First-principles data

the encounter complex for gas-phase conversion of InF3 and GeH4 into InHF2 and GeH3F by ligand exchange (in the singlet electronic state) was studied in ωB97X-D3(BJ), where its Ge-F bond distance (bond that forms during the reaction) equals 3.16 Å and its Mayer bond order for the germanium–fluorine bond established in the course of the reaction equals 0.03.